DFT results

NaNbTe2 (P6_3/mmc) was studied in r2SCAN+rVV10, where its crystal density equals 6.15 g/cm^3 and its cohesive energy equals 3.99 eV per atom. Within r2SCAN+rVV10, PbSiO4 (I4_1/amd) is found to have a crystal density of 7.20 g/cm^3, an energy above the lowest-energy combination of other phases of 116 meV per atom and a cohesive energy of 5.15 eV per atom.